Task: estimate the PBE result for Mo2Ru3Ag3 [Amm2, #38] (+1.8% shear, axes [001] and [010]).
Answer: density of states within about 0.2 eV of the Fermi level 0.670 states/eV per atom

Q: What does PBEsol0 give for Li2TaNbO6 [R-3, #148] (+1.2% (0001) biaxial strain)?
A: The calculated band gap is 5.0 eV.

Task: estimate the PBE result for wurtzite BeS [P63mc].
Answer: lowest optical phonon at the zone centre (negative if imaginary) 162.1 cm⁻¹, mean electronic relative permittivity 5.270, long-wavelength refractive index (mean over directions) 2.296 and birefringence (extraordinary less ordinary index) 0.026

Q: What does PBEsol give for calcite-type MnCO3?
A: The net moment is 0.0 μB/atom.

Task: estimate the PET-OMAD-S (machine-learned potential) result for CaSrTi2O6 [P4/mmm, #123] (under an applied pressure of 12 GPa).
Answer: volume 11 Å³/atom

Q: What does PBEsol give for Ga3Al2AsSb4 [Cm] (-3% biaxial strain in the (001) plane)?
A: The lattice constant a is 13.74 Å, the lattice constant b is 4.155 Å, the lattice constant c is 10.51 Å, the density is 5.152 g/cm³, the mean distance to the nearest neighbour is 2.543 Å and the shortest distance from As to its first shell of neighbours is 2.430 Å.

Q: What does SevenNet-l3i5 (machine-learned potential) give for MgHf2O5 [Cmcm, #63]?
A: The energy of formation is -3.3 eV/atom.

Task: estimate the revPBE result for In3AlSb4 [R3m, #160] (+1.5% (0001) biaxial strain) (remark: doubtful: the gap is so narrow that the bands may be crossed or inverted).
Answer: calculated smallest direct gap 0.168 eV